According to DD-RSH-CAM, interstitial Fe (Feᵢ) in Al₇BN₈ in Cm (an ordered alloy) has a Fe–N nearest-neighbour bond length for charge +3 of 1.86 Å, a Fe–N nearest-neighbour bond length for charge +2 of 1.89 Å, a Fe–N nearest-neighbour bond length for charge +1 of 1.89 Å, a Fe–B nearest-neighbour bond length for charge -1 of 1.82 Å, a Fe–B nearest-neighbour bond length for charge -2 of 1.91 Å and a Fe–B nearest-neighbour bond length for charge -3 of 1.96 Å.